We ran HSE06 on the Ta$_\text{i}$ defect in In$_3$AlAs$_4$ (P$\bar{4}$3m, No. 215) (ordered phase of the alloy) (remark: a lower state may be missing; spin-orbit coupling matters here, and is left out; less sure for a partly filled d or f shell; this method missed its lab check) and found that its transition level above valence band (+4/+3) is 0.37 eV and its transition level below conduction band (+4/+3) is 0.67 eV.
When C on Se's site in free-standing monolayer GaSe is calculated with rev-vdW-DF2 (remark: such values missed their lab check), the transition level above valence band (0/-1) is 1.24 eV, the transition level below conduction band (0/-1) is 0.63 eV, the transition level relative to the vacuum level (0/-1) is -4.78 eV, the transition level above valence band (-1/-2) is 2.64 eV, the transition level below conduction band (-1/-2) is -0.77 eV and the transition level relative to the vacuum level (-1/-2) is -3.38 eV.
When the N$_\text{i}$ defect in HfZrO$_4$ (P$\bar{1}$, No. 2) (ordered phase of the alloy) is calculated with HSE06 (remark: a lower state may be missing; the guest may have taken a host atom's site; the host's gap may be too narrow; this method missed its lab check), the transition level above valence band (-1/-3) is 3.65 eV and the transition level below conduction band (-1/-3) is 1.80 eV.
When the Ru$_\text{i}$ defect in baddeleyite-type HfO$_2$ (total magnetic moment 1 μB for q = +3 and 2 μB for q = +2) is calculated with HSE06 (remark: the spin is unsure), the transition level above valence band (+3/+2) is 1.82 eV and the transition level below conduction band (+3/+2) is 3.90 eV.
When C on N's site in β-Si3N4 (P63/m) (on the N site with 3 Si neighbours at a mean 1.73 Å, net spin 0 μB at charge +1 and 1 μB at charge 0) is calculated with DD-r2SCAN, the transition level above valence band (+1/0) is 1.37 eV and the transition level below conduction band (+1/0) is 5.58 eV.
We ran DD-RSH-CAM + a hydrogenic model with r2SCAN's band mass on the Ta$_\text{i}$ defect in rutile SnO$_2$ (remark: a lower state may be missing; spin-orbit coupling matters here, and is left out; less sure for a partly filled d or f shell; the host's gap may be too wide; this method missed its lab check) and found that its transition level above valence band (+3/+2) is 3.92 eV, its transition level below conduction band (+3/+2) is 0.22 eV, its transition level above valence band (+2/+1) is 4.04 eV, its transition level below conduction band (+2/+1) is 0.10 eV, its transition level above valence band (+1/0) is 4.12 eV and its transition level below conduction band (+1/0) is 0.03 eV.
When the S$_\text{Si}$ defect in Si (minimum-energy configuration at every charge state) is calculated with DD-r2SCAN, the transition level above valence band (+2/+1) is 0.43 eV, the pressure coefficient of the transition level's height above the valence band (+2/+1) is -1 meV/GPa and the pressure coefficient of the transition level's depth below the conduction band (+2/+1) is -16 meV/GPa. In experiments on Si (Fd-3m), the defect level below the conduction band is 0.3 eV (for S, double donor).
We ran HSE06 on the Al$_\text{Hf}$ defect in hafnon (HfSiO$_4$) (remark: the host's gap may be too narrow; not checked against measurements) and found that its transition level above valence band (+1/-1) is 1.00 eV and its transition level below conduction band (+1/-1) is 6.21 eV.
When the H$_\text{i}$ defect in sinoite (Si$_2$N$_2$O) (total magnetic moment 1 μB for q = 0 and 0 μB for q = -1) is calculated with HISS (remark: one charge is never the lowest (negative U); this method missed its lab check), the transition level above valence band (0/-1) is 3.86 eV and the transition level below conduction band (0/-1) is 3.57 eV.
When an adatom of O on free-standing monolayer 1T-SnS2 is calculated with dielectric-dependent range-separated hybrid r2SCAN (remark: the same atoms are lower as another defect; such values missed their lab check), the transition level above valence band (+2/0) is 0.87 eV, the transition level below conduction band (+2/0) is 2.72 eV and the transition level relative to the vacuum level (+2/0) is -7.16 eV.
When the Cu$_\text{Cd}$ defect in greenockite (CdS) is calculated with r2SCAN+rVV10 with HSE06 band edges + a polaron self-interaction correction (remark: less sure for a partly filled d or f shell; this method missed its lab check), the transition level above valence band (0/-1) is 1.43 eV and the transition level below conduction band (0/-1) is 0.80 eV. In experiments on CdS (P63mc), the defect level above the valence band is 1100 meV (for Cu, acceptor) and the defect level above the valence band is 1 eV (for Cu, acceptor, Cd site).
We ran DD-r2SCAN on the Mg$_\text{Al}$–O$_\text{N}$ pair in AlN (minimum-energy configuration at every charge state) (remark: not checked against measurements) and found that its transition level above valence band (+1/0) is 0.57 eV, its pressure coefficient of the transition level's height above the valence band (+1/0) is -6 meV/GPa and its pressure coefficient of the transition level's depth below the conduction band (+1/0) is 50 meV/GPa.
When the Ru$_\text{i}$ defect in InP is calculated with r2SCAN+rVV10 with HSE06 band edges (remark: a lower state may be missing; less sure for a partly filled d or f shell), the transition level above valence band (+1/0) is 0.83 eV and the transition level below conduction band (+1/0) is 0.59 eV.
We ran HSE06 on the Sn$_\text{Ga}$ defect in GaAl$_7$N$_8$ (Cm, No. 8) (ordered phase of the alloy) (remark: the host's gap may be too narrow; this method missed its lab check) and found that its transition level above valence band (+1/-1) is 4.49 eV and its transition level below conduction band (+1/-1) is 0.74 eV.
When the H$_\text{O}$ defect in ferroelectric orthorhombic ZrO$_2$ (at the 4a Wyckoff position with 3 Zr + 1 O neighbours, average distance 2.23 Å) is calculated with r2SCAN with HSE06 band edges + a polaron self-interaction correction (remark: the carriers may be the host's own; a charge may not be stable; the host's gap may be too narrow; the carriers probably lie mostly on the host's atoms; this method missed its lab check), the transition level above valence band (+1/0) is 4.74 eV, the transition level below conduction band (+1/0) is 0.76 eV, the transition level above valence band (0/-1) is 4.81 eV and the transition level below conduction band (0/-1) is 0.69 eV.
We ran r2SCAN with HSE06 band edges on the As$_\text{N}$ defect in InAl$_7$N$_8$ (Cm, No. 8) (chemically ordered alloy, 2a site, 4 Al neighbors, mean bond length 1.94 Å) (remark: a charge may not be stable; an unsure finite-size correction; the host's gap may be too narrow) and found that its transition level above valence band (+6/+2) is 0.03 eV and its transition level below conduction band (+6/+2) is 4.50 eV.
We ran HISS on the Pt$_\text{Si}$ defect in α-quartz SiO$_2$ (total magnetic moment 1 μB for q = -3 and 0 μB for q = -4) (remark: one charge is never the lowest (negative U); an unsure charge correction; this method missed its lab check) and found that its transition level above valence band (-3/-4) is 7.97 eV and its transition level below conduction band (-3/-4) is 1.00 eV.
We ran dielectric-dependent range-separated hybrid r2SCAN on Ga-substitutional S in freestanding ML GaS (remark: such values missed their lab check) and found that its transition level above valence band (+1/0) is 1.07 eV, its transition level below conduction band (+1/0) is 3.22 eV, its transition level relative to the vacuum level (+1/0) is -6.26 eV, its transition level above valence band (0/-1) is 1.73 eV, its transition level below conduction band (0/-1) is 2.56 eV and its transition level relative to the vacuum level (0/-1) is -5.60 eV.
We ran r2SCAN+rVV10 on r2SCAN geometries on an interstitial Ir impurity in hydrogenated silicon nitride dielectric (amorphous SiN:H, [H] = 20 at.%) (lowest-energy site per supercell, averaged over supercells) (remark: not checked against measurements; the glass is a bond-switching model; charge or spin leaves the guest in some cells; inside a band) and found that its transition level above valence band (+3/+2) is -0.09 eV and its transition level above valence band (+2/+1) is -0.06 eV.
When the La$_\text{Si}$ defect in zircon-type ZrSiO$_4$ is calculated with DD-RSH-CAM (remark: less sure for a partly filled d or f shell; a charge may not be stable; this method missed its lab check), the transition level above valence band (+1/0) is 3.08 eV, the transition level below conduction band (+1/0) is 4.90 eV, the transition level above valence band (0/-1) is 3.15 eV and the transition level below conduction band (0/-1) is 4.83 eV.
We ran HSE06 + a hydrogenic model with r2SCAN's band mass on the Nb$_\text{Si}$ defect in 3C-SiC (remark: less sure for a partly filled d or f shell) and found that its transition level above valence band (+1/0) is 2.19 eV and its transition level below conduction band (+1/0) is 0.04 eV.
We ran r2SCAN+rVV10 on Cl_S point defect in unsupported puckered 2D GeS (remark: the same atoms are lower as another defect; such values missed their lab check) and found that its transition level above valence band (+1/0) is 0.96 eV, its transition level below conduction band (+1/0) is 1.02 eV, its transition level relative to the vacuum level (+1/0) is -4.38 eV, its transition level above valence band (0/-1) is 1.32 eV, its transition level below conduction band (0/-1) is 0.66 eV and its transition level relative to the vacuum level (0/-1) is -4.02 eV.
When the P$_\text{i}$ defect in zinc-blende BAs is calculated with DD-RSH-CAM (remark: a lower state may be missing; a charge may not be stable; this method missed its lab check), the transition level above valence band (+1/0) is 0.67 eV and the transition level below conduction band (+1/0) is 1.13 eV.
When an adatom of Ni on free-standing monolayer phosphorene is calculated with dielectric-dependent range-separated hybrid r2SCAN (remark: the same atoms are lower as another defect; such values missed their lab check), the transition level above valence band (0/-1) is 2.34 eV, the transition level below conduction band (0/-1) is -0.19 eV and the transition level relative to the vacuum level (0/-1) is -3.42 eV.
We ran DD-RSH-CAM on S on O's site in Dy2O3 (Ia-3) (remark: the host's gap may be too wide; 4f levels left out) and found that its transition level above valence band (+2/0) is 2.65 eV, its transition level below conduction band (+2/0) is 4.09 eV, its transition level above valence band (0/-1) is 6.11 eV and its transition level below conduction band (0/-1) is 0.62 eV.
When the Co$_\text{Al}$ defect in AlAs is calculated with r2SCAN with HSE06 band edges (remark: less sure for a partly filled d or f shell; this method missed its lab check), the transition level above valence band (0/-1) is 0.63 eV and the transition level below conduction band (0/-1) is 1.46 eV.
When H_int inside the layer in free-standing InSe monolayer is calculated with rev-vdW-DF2 (remark: such values missed their lab check), the transition level above valence band (+1/-1) is 1.16 eV, the transition level below conduction band (+1/-1) is 0.30 eV and the transition level relative to the vacuum level (+1/-1) is -5.00 eV.
When substitutional defect Mn_W in an unsupported 2H-WS$_2$ sheet one monolayer thick is calculated with r2SCAN+rVV10 with spin–orbit coupling (remark: such values missed their lab check), the transition level above valence band (+1/0) is 0.26 eV, the transition level below conduction band (+1/0) is 1.45 eV, the transition level relative to the vacuum level (+1/0) is -5.46 eV, the transition level above valence band (0/-1) is 1.28 eV, the transition level below conduction band (0/-1) is 0.44 eV and the transition level relative to the vacuum level (0/-1) is -4.45 eV.
When the In$_\text{Mo}$ defect in 3R-MoS$_2$ (R3m, No. 160) is calculated with DD-RSH-CAM (remark: this method missed its lab check), the transition level above valence band (0/-1) is 0.37 eV, the transition level below conduction band (0/-1) is 1.01 eV, the transition level above valence band (-1/-2) is 0.83 eV and the transition level below conduction band (-1/-2) is 0.55 eV.
We ran r²SCAN on O interstitial defect in amorphous InGaZnO$_4$, cooling rate = 270 K/ps (O_a–O_b peroxo species when q = 0, r(O_a–Zn) = 1.94, 1.98 Å, r(O_b–Zn) = 1.93 Å, r(O_b–In) = 2.15 Å) (remark: a learned potential made the glass; not checked against measurements, and a related check on crystals missed; one site in one model) and found that its transition level above valence band (0/-2) is 0.65 eV.
We ran r2SCAN with HSE06 band edges + a hydrogenic model with r2SCAN's band mass on the F$_\text{N}$ defect in Ta$_3$N$_5$ (Cmcm, No. 63) (site 8f (3 × Ta, mean bond length 2.01 Å)) and found that its transition level above valence band (+2/+1) is 2.26 eV, its transition level below conduction band (+2/+1) is 0.01 eV, its transition level above valence band (+1/0) is 2.27 eV and its transition level below conduction band (+1/0) is 0.00 eV.
We ran HSE06 on r2SCAN geometries on an extra Sb atom in hydrogenated amorphous silicon carbonitride (SiCN:H) with 39% H (mean over cells' lowest sites) (remark: not checked against measurements; the glass is a bond-switching model) and found that its transition level above valence band (+2/+1) is 0.36 eV, its transition level above valence band (+1/0) is 1.60 eV and its transition level above valence band (0/-1) is 2.72 eV.